Computed values

1. NaNbO2 in P63/mmc, no. 194, start: r²SCAN: GW (G0W0 from r2SCAN) calculated VBM–CBM gap 2.36 eV
2. TiNb4O5 in P4/mmm, no. 123, spin-orbit: if heavy: isotropic Eliashberg theory in r2SCAN Tc from the isotropic Eliashberg equations using r2SCAN with any SOC correction applied 2.3 K
3. MgSbSiF9 in R3c, no. 161: r2SCAN+rVV10 enthalpy of formation -3.24 eV/atom
4. AlSi8As in Pmn21: HSE06 with spin-orbit coupling where it matters, over all directions average electron effective mass 0.33 m_e
5. Cs3Ag2 in C2/m, no. 12, spin-orbit: if heavy: anisotropic Eliashberg theory in r2SCAN anisotropic Eliashberg Tc with the r2SCAN functional (incl. SOC correction, if any) 0.0 K
6. RbTe2O6 in P63mc: DFT-r2SCAN calculated VBM–CBM gap 2.00 eV
7. WOsB2 in P-6m2, no. 187: DFT-r2SCAN theoretical density 15.22 g/cm³, ΔE vs. competing phases 143 meV/atom, cohesive energy (E_coh) 7.30 eV/atom, DOS at EF 0.20 per eV per atom
8. w-BN: DFT-HSE06 enthalpy of formation -1.27 eV/atom [observed: formation enthalpy -262 kJ/mol (w-BN (wurtzitic), 298 K, derived from measured w-BN to h-BN transformation enthalpy, differential scanning calorimetry)]
9. Ir2Ga2Si in P-3m1, no. 164: DFT-PBEsol elastic shear modulus 53 GPa, elastic modulus (E) 146 GPa
10. Ir2Pt in Pnma, no. 62: DFT-HSE06 magnetic moment per atom 0.00 Bohr magnetons per atom
11. CaMnSb3 in Pbcm, (011) surface: DFT-r2SCAN surface formation energy 0.56 J m-2
12. NaCaGaNF in P4/nmm: DFT-r2SCAN enthalpy of formation -1.66 eV/atom
13. Zn5Be4Fe3Si6O24 in P1, no. 1: r2SCAN+U enthalpy of formation -2.48 eV/atom
14. Ga2Ti2O7 in C2/m, no. 12, (10-1) facet: DFT-r2SCAN surface formation energy 0.80 J m-2
15. BiInTe in Pnma, no. 62, temperature: 600, bands: hse06, carriers: electrons, doping: 19: AMSET without the carriers' screening of phonons (r2SCAN's bands fitted to HSE06's, with spin-orbit coupling) POP share of the total electron scattering rate at 600 K (pure crystal) 89 %, electron POP scattering rate at 600 K (undoped crystal) 37.5 per ps, electron conductivity σn at 600 K (10¹⁹ electrons/cm³, AMSET) 244 S/cm, S (AMSET, ne = 10¹⁹ cm⁻³, T = 600 K) -217 uV/K
16. (SF3)(BF4) in R3m, (01-15) surface: r2SCAN+rVV10 surface formation energy 0.16 J m-2
17. Rb5Ge2H4 in P-1, no. 2: DFT-r2SCAN elastic shear modulus 2 GPa, elastic modulus (E) 6 GPa
18. In3AsP2 in Imm2, wavelength: 670, thickness: 2000, diameter: 20, bias: 3, gap: HSE06, bands: semilocal, electron mobility: 15000: AMSET (on r2SCAN's bands) (remark: with an input set by hand) hole drift mobility in the photodiode 168.3 cm²/Vs
19. cinnabar HgTe, start: r²SCAN, carriers: electrons: G0W0 from r2SCAN, with spin-orbit coupling where it matters, at 300 K m*_DOS (electrons, G0W0) 0.30 m_e
20. ZrB in R-3m, no. 166: r2SCAN, from the Fermi surface average plasma frequency ωp 3.73 eV
21. WO3 in P31m, no. 157, nonmagnetic calculation: DFT-r2SCAN enthalpy of formation -2.30 eV/atom [observed: WO3 (yellow, P21/c): formation enthalpy -200.8 kcal/mol (298 K)]
22. V3N in Cmc21, no. 36, (010) facet: DFT-r2SCAN work function Φ 4.19 eV
23. ZnAlSiAsTe3 in Cm, no. 8, (31-1) facet: DFT-r2SCAN surface formation energy 0.39 J m-2
24. αII-VO(PO4): r2SCAN+rVV10 theoretical density 3.51 g/cm³, ΔE vs. competing phases -80 meV/atom, cohesive energy (E_coh) 5.72 eV/atom